First-principles data

formula  space group  system  method  remark  result
gallium monoarsenide  F-43m  cleavage along the (110) plane, cleavage across an interplanar gap of 2.00 Å, exposing Ga and As atoms on each side  HSE06 on r²SCAN geometries  not checked against measurements  relaxed work of separation W_sep in the 1×1 surface cell (both surfaces combined) 1.341 J/m2
moly disilicide  I4/mmm  cleavage along the (103) plane, C11b crystal, both fracture surfaces (Mo+Si)-terminated, layer spacing 2.00 Å at the cleavage plane  RPBE on rescaled r²SCAN geometries  not checked against measurements; may be of another magnetic state  relaxed work of separation W_sep in the 1×1 surface cell (both surfaces combined) 4.20 J/m2; unrelaxed work of separation (both surfaces combined) 4.41 J/m2; maximum traction under rigid separation (estimated at the r2SCAN peak-traction opening) 39.3 GPa
Be  P63/mmc  cleavage on the (11-20) plane, with a stepped cut in a cell of 3.57 × 7.84 Å  r2SCAN meta-GGA  not checked against measurements  relaxed work of separation W_sep for the lowest-energy structure found with r2SCAN (both surfaces combined) 4.37 J/m2
PtAl2  Fm-3m  cleavage on the (100) plane, fluorite-type structure, cut between atomic planes 1.47 Å apart, with Pt outermost on one side and Al on the other  RPBE on rescaled r²SCAN geometries  not checked against measurements  relaxed work of separation W_sep in the 1×1 surface cell (both surfaces combined) 3.04 J/m2; unrelaxed work of separation (both surfaces combined) 3.18 J/m2; maximum traction under rigid separation (estimated at the r2SCAN peak-traction opening) 19.4 GPa
Cu  Fm-3m  cleavage through a sheet of Rh on Cu sites in the (111) plane, 4.52 Rh per nm² or 1 per 4 primitive cells of the plane, neutral cell, cut between atomic planes 2.06 Å apart  r2SCAN meta-GGA  not checked against measurements  Griffith work of fracture after relaxation (both fracture surfaces together) 3.26 J/m2
aluminium  Fm-3m  cleavage along a (111) plane decorated with H interstitials, 1 H per primitive in-plane unit cell (planar density 14.52 × 10¹⁴ cm⁻²), electrically neutral cell, fracture plane between layers originally 2.30 Å apart  r²SCAN+rVV10 on r²SCAN geometries  not checked against measurements; the guests by themselves already part the crystal  Griffith work of fracture after relaxation (both fracture surfaces together) 1.324 J/m2
Co  P63/mmc  cleavage through a sheet of Be on Co sites in the (0001) plane, 4.78 Be per nm² or 1 per 4 primitive cells of the plane, neutral cell, cut between atomic planes 1.98 Å apart  GGA-PBEsol  not checked against measurements  Griffith work of fracture after relaxation (both fracture surfaces together) 4.95 J/m2
common salt  Fm-3m  cleavage along the (111) plane, split across an interplanar gap of 1.62 Å, exposing sodium on one face and chlorine on the opposite face  HSE06 on r²SCAN geometries  not checked against measurements; may depend on the slab's thickness; may be of another magnetic state  relaxed work of separation W_sep in the 1×1 surface cell (both surfaces combined) 3.50 J/m2
elemental ruthenium  P6_3/mmc  brittle cleavage along a (0001) sheet of Li solutes occupying Ru lattice sites, Li areal density 3.95 nm⁻², i.e. 1 per 4 in-plane primitive cells, uncharged cell, interlayer spacing 2.13 Å at the cut  r²SCAN+rVV10 on r²SCAN geometries  not checked against measurements  Griffith work of fracture after relaxation (both fracture surfaces together) 5.63 J/m2
elemental rhodium  Fm-3m  cleavage along the (111) plane, fracture between adjacent planes of atoms initially 2.19 Å apart  RPBE on rescaled r²SCAN geometries  not checked against measurements  relaxed work of separation W_sep in the 1×1 surface cell (both surfaces combined) 3.65 J/m2; unrelaxed work of separation (both surfaces combined) 3.69 J/m2; maximum traction under rigid separation (estimated at the r2SCAN peak-traction opening) 29.8 GPa
titanium(IV) carbide  Fm-3m  cleavage along the (100) plane, cleavage across an interplanar gap of 2.16 Å, exposing Ti and C atoms on each side  r²SCAN+rVV10 on r²SCAN geometries  not checked against measurements  relaxed work of separation W_sep in the 1×1 surface cell (both surfaces combined) 4.14 J/m2; unrelaxed work of separation (both surfaces combined) 4.42 J/m2; maximum traction under rigid separation (estimated at the r2SCAN peak-traction opening) 33.2 GPa
metallic silver  Fm-3m  cleavage along the (100) plane, fracture between adjacent planes of atoms initially 2.05 Å apart  RPBE on rescaled r²SCAN geometries  not checked against measurements  relaxed work of separation W_sep in the 1×1 surface cell (both surfaces combined) 1.251 J/m2; unrelaxed work of separation (both surfaces combined) 1.256 J/m2; maximum traction under rigid separation (estimated at the r2SCAN peak-traction opening) 8.89 GPa
elemental silicon  Fd-3m  cleavage along the (100) plane, fracture between adjacent planes of atoms initially 1.36 Å apart  HSE06 on r²SCAN geometries  not checked against measurements  relaxed work of separation W_sep in the 1×1 surface cell (both surfaces combined) 4.72 J/m2
cobalt disilicide  Fm-3m  cleavage along the (110) plane, C1 (fluorite) structure, split between adjacent atomic planes spaced 1.88 Å, Co and Si in the top layer of each half  PBEsol on rescaled r²SCAN geometries  not checked against measurements  relaxed work of separation W_sep in the 1×1 surface cell (both surfaces combined) 3.98 J/m2; unrelaxed work of separation (both surfaces combined) 4.02 J/m2; maximum traction under rigid separation (estimated at the r2SCAN peak-traction opening) 30.7 GPa
iridium  Fm-3m  cleavage along a (111) plane decorated with H interstitials, H areal density 3.91 nm⁻², i.e. 1 per 4 in-plane primitive cells, uncharged cell, interlayer spacing 2.22 Å at the cut  RPBE on rescaled r²SCAN geometries  not checked against measurements  Griffith work of fracture after relaxation (both fracture surfaces together) 3.23 J/m2
FeAl  Pm-3m  cleavage on the (100) plane, cut between atomic planes 1.42 Å apart, with Fe outermost on one side and Al on the other  r2SCAN meta-GGA  not checked against measurements; a lower, probably false magnetic state was set aside  relaxed work of separation W_sep in the 1×1 surface cell (both surfaces combined) 5.98 J/m2; unrelaxed work of separation (both surfaces combined) 6.31 J/m2; critical cleavage stress σc for rigid separation 37.7 GPa; opening δ at σ_max 0.7 Å; rigid decohesion energy per bond crossing the cleavage plane 0.53 eV
titanium(III) nitride  Fm-3m  cleavage along the (210) plane, cleavage across an interplanar gap of 0.95 Å, exposing Ti and N atoms on each side  r²SCAN+rVV10 on r²SCAN geometries  not checked against measurements; r2SCAN probably overstates the clean faces' magnetism  relaxed work of separation W_sep in the 1×1 surface cell (both surfaces combined) 5.18 J/m2; unrelaxed work of separation (both surfaces combined) 6.25 J/m2; maximum traction under rigid separation (estimated at the r2SCAN peak-traction opening) 42.8 GPa
GeTe  R3m  cleavage on the (11-20) plane, polar rhombohedral structure, with a stepped cut in a cell of 6.08 × 8.81 Å at 94°  HSE06 on r²SCAN geometries  not checked against measurements  relaxed work of separation W_sep for the lowest-energy structure found with r2SCAN (both surfaces combined) 0.593 J/m2
Pd2Al3  P-3m1  cleavage along the (0001) plane, D513 structure, cut between atomic planes 1.50 Å apart, with Al outermost on both sides  PBEsol on rescaled r²SCAN geometries  not checked against measurements  relaxed work of separation W_sep in the 1×1 surface cell (both surfaces combined) 3.19 J/m2; unrelaxed work of separation (both surfaces combined) 3.29 J/m2; maximum traction under rigid separation (estimated at the r2SCAN peak-traction opening) 20.9 GPa
barium difluoride  Fm-3m  cleavage along the (211) plane, C1 (fluorite) structure, split between adjacent atomic planes spaced 1.26 Å, Ba and F in the top layer of each half  r²SCAN+rVV10 on r²SCAN geometries  not checked against measurements  relaxed work of separation W_sep in the 1×1 surface cell (both surfaces combined) 1.278 J/m2; unrelaxed work of separation (both surfaces combined) 2.13 J/m2; maximum traction under rigid separation (estimated at the r2SCAN peak-traction opening) 10.0 GPa
elemental iron  Im-3m  brittle cleavage along a (110) sheet of Sb solutes occupying Fe lattice sites, Sb areal density 4.55 nm⁻², i.e. 1 per 4 in-plane primitive cells, uncharged cell, interlayer spacing 1.97 Å at the cut  GGA-PBEsol  not checked against measurements  Griffith work of fracture after relaxation (both fracture surfaces together) 4.01 J/m2
trisilicon tetranitride  P6_3/m  cleavage along the (0001) plane, β-Si3N4 structure, cleaved at an interlayer spacing of 1.45 Å, each surface terminated by both Si and N  HSE06 on r²SCAN geometries  not checked against measurements; may depend on the slab's thickness  relaxed work of separation W_sep in the 1×1 surface cell (both surfaces combined) 5.48 J/m2
RhAl  Pm-3m  cleavage on the (100) plane, with a stepped cut in a cell of 4.21 × 4.21 Å  RPBE on rescaled r²SCAN geometries  not checked against measurements; may be of another magnetic state  relaxed work of separation W_sep for the lowest-energy structure found with r2SCAN (both surfaces combined) 4.09 J/m2
IrAl  Pm-3m  cleavage along the (100) plane, split across an interplanar gap of 1.50 Å, exposing aluminum on one face and iridium on the opposite face  RPBE on rescaled r²SCAN geometries  not checked against measurements  relaxed work of separation W_sep in the 1×1 surface cell (both surfaces combined) 5.54 J/m2; unrelaxed work of separation (both surfaces combined) 5.98 J/m2; maximum traction under rigid separation (estimated at the r2SCAN peak-traction opening) 32.3 GPa
molybdenum  Im-3m  cleavage along the (211) plane, fracture between adjacent planes of atoms initially 1.29 Å apart  r2SCAN meta-GGA  not checked against measurements  relaxed work of separation W_sep in the 1×1 surface cell (both surfaces combined) 6.28 J/m2; unrelaxed work of separation (both surfaces combined) 6.90 J/m2; critical cleavage stress σc for rigid separation 39.5 GPa; opening δ at σ_max 0.66 Å; rigid decohesion energy per bond crossing the cleavage plane 0.66 eV
MgO  Fm-3m  cleavage on the (210) plane, cut between atomic planes 0.94 Å apart, with Mg and O outermost on both sides, reconstructed in a cell of 4.20 × 9.38 Å  r²SCAN+rVV10 on r²SCAN geometries  not checked against measurements  relaxed work of separation W_sep for the lowest-energy structure found with r2SCAN (both surfaces combined) 3.66 J/m2
TiSi2  Fddd  cleavage on the (111) plane, C54 structure, axes b < a < c, cut between atomic planes 0.28 Å apart, with Si outermost on both sides  r2SCAN meta-GGA  not checked against measurements  relaxed work of separation W_sep in the 1×1 surface cell (both surfaces combined) 3.24 J/m2
Ga2O3  C2/m  cleavage on the (-201) plane, β-gallia-type structure, axes b < c < a, β = 104°, a corrugated cut whose sides interlock by 0.03 Å, with Ga outermost on both sides  PBEsol on rescaled r²SCAN geometries  not checked against measurements  relaxed work of separation W_sep in the 1×1 surface cell (both surfaces combined) 1.569 J/m2
carbon  P6_3/mmc  cleavage along the (10-10) plane, graphitic polymorph, cleavage leaving some of one plane's atoms on each side  rev-vdW-DF2 on rescaled r²SCAN+rVV10 geometries  not checked against measurements; may depend on the slab's thickness  relaxed work of separation W_sep in the 1×1 surface cell (both surfaces combined) 6.04 J/m2
lead monosulfide  Fm-3m  cleavage along the (100) plane, cleavage across an interplanar gap of 2.99 Å, exposing Pb and S atoms on each side  r²SCAN+rVV10 on r²SCAN geometries  not checked against measurements; may depend on the slab's thickness  relaxed work of separation W_sep in the 1×1 surface cell (both surfaces combined) 0.747 J/m2
columbium carbide  Fm-3m  cleavage along the (111) plane, split across an interplanar gap of 1.29 Å, exposing carbon on one face and niobium on the opposite face  r2SCAN meta-GGA  not checked against measurements  relaxed work of separation W_sep in the 1×1 surface cell (both surfaces combined) 8.43 J/m2; unrelaxed work of separation (both surfaces combined) 9.89 J/m2; critical cleavage stress σc for rigid separation 65.5 GPa; opening δ at σ_max 0.68 Å; rigid decohesion energy per bond crossing the cleavage plane 1.79 eV
platinum  Fm-3m  cleavage along the (111) plane, fracture between adjacent planes of atoms initially 2.27 Å apart  r2SCAN meta-GGA  not checked against measurements; a lower, probably false magnetic state was set aside  relaxed work of separation W_sep in the 1×1 surface cell (both surfaces combined) 3.36 J/m2; unrelaxed work of separation (both surfaces combined) 3.37 J/m2; critical cleavage stress σc for rigid separation 26.7 GPa; opening δ at σ_max 0.45 Å; rigid decohesion energy per bond crossing the cleavage plane 0.47 eV